Computed values

compound; system; theory; remark; transition-state destabilisation relative to the clean surface, both energies referenced to the gas (positive = less stable) [eV]
reaction MoO2(acac)2* → MoO2(CH3C(O)CHC(CH2)O)(acac)* + H* on Mo(321) precovered with 9.0 NH per nm²; 1.67 nm² cell, acac: acetylacetonate; rev-vdW-DF2; "this method missed its lab check on clean surfaces' barriers; the layer rearranges into a higher form than its reference, and a lower one may exist; the search may have missed a lower arrangement of the layer; the clean surface was searched harder than the layer; it binds differently on the clean surface"; 3.24